Al1 Ir1 Rh1 Zn1 in F-43m, (1 1 0) slab, thickness t = 6.3 Å by r2SCAN → surface energy γ 2.2 J/m2
Ba1 Cu1 Sb1 in P63/mmc, (11-20) slab, thickness t = 6.8 Å by HSE06 → theoretical direct gap Eg,dir 1.044 eV
Cu1 In1 Pd1 Rh1 in F-43m, point defect V_In⁰, 32-atom cell, chemical potentials of the pure elements by MACE-MPA-0 (machine-learned potential) → E_form 2.8 eV
Au1 Sb1 Sn2 in R3m, (11-20) slab, thickness t = 6.2 Å by BEEF-vdW (remark: doubtful) → electronic DOS in a window of about ±0.2 eV centered on the Fermi energy 0.422 states/eV per atom
Mg1 N2 Zr1, (001) slab, thickness ≈ 11 Å, indexed as {11-20} in the underlying hexagonal cell by HSEsol → CBM depth below vacuum 1.7 eV
Co6 Ir6 Mo3 Nb1 in Imm2 by r2SCAN → theoretical energy gap 0.0 eV
Sn1 Te3 in P4/mmm by r2SCAN → a-axis length 4.465 Å, c lattice constant 6.499 Å, D_calc 6.427 g/cc, mean distance to the closest neighbouring atom 3.157 Å, minimum atomic pair distance r_min 3.157 Å
Nb2 S8 Ta1 W1 in R3m, point defect Cl_S (site 5 of 8), on 1 of 24 sublattice sites by PET-OMAD-S (machine-learned potential) (remark: doubtful: it includes the strain energy of another functional's geometry) → substitution energy -0.6 eV
La3P2S in P-3m1 by r2SCAN (remark: doubtful) → electronic DOS in a window of about ±0.4 eV centered on the Fermi energy 0.329 states/eV per atom
Al5 Ta4 in I4/mmm by LDA (VWN) → theoretical energy gap 0.0 eV
Ca2MgCu4 in I4/mcm, (101) surface, 9.0 Å film by HSE06 → electronic DOS in a window of about ±0.2 eV centered on the Fermi energy 0.408 states/eV per atom
La2 Pd1 Rh2 in P4/mbm, (1 0 0) slab, thickness t = 11.0 Å by PBEsol → work function 3.2 eV
La3 Pd5 Si1 in C2/m, point defect Pt_Pd (12-fold site), on 1 of 20 sublattice sites by r2SCAN → electronic DOS in a window of about ±0.4 eV centered on the Fermi energy 0.481 states/eV per atom
Al1 Au6 La2 in P-3m1, point defect Au_La⁰, 27-atom host supercell by r2SCAN+D3(BJ)-ATM → electronic DOS in a window of about ±0.4 eV centered on the Fermi energy 0.358 states/eV per atom
ordered Cd0.6Hg0.4S0.6Se0.4 in C2 by Stillinger-Weber (force field) → softest optical mode frequency at q = 0 (negative if unstable) 81.09 cm-1
ordered TaW0.5Mo0.5S4 in P3m1, point defect Sb_Ta (site 1 of 2), on 1 of 6 sublattice sites by LDA → electronic DOS in a window of about ±0.4 eV centered on the Fermi energy 0.295 states/eV per atom